First-principles data

formula & space group & functional & result \\
\hline
La5IrSe4 & I4/mmm & DFT-r2SCAN & density 7.06 g cm⁻³; E_compound − E_competing phases 24 meV/atom; E_coh 5.65 eV/atom; D(EF) 0.59 per eV per atom \\
Ti3Ge7O20 & Cmmm, no. 65 & DFT-r2SCAN & high-frequency relative permittivity 4.89; frequency of the lowest-lying optic mode at the zone centre 85 1/cm; highest phonon frequency at Γ with the non-analytical term correction 836 1/cm; mean polar phonon frequency 215 1/cm \\
ErZnAsO & P4/nmm, no. 129 & DFT-r2SCAN & E_f -2.06 eV/atom \\
Ag6CuF12 & R-3, no. 148 & DFT-r2SCAN & density 5.79 g cm⁻³; E_compound − E_competing phases 10 meV/atom; E_coh 3.03 eV/atom; D(EF) 0.35 per eV per atom \\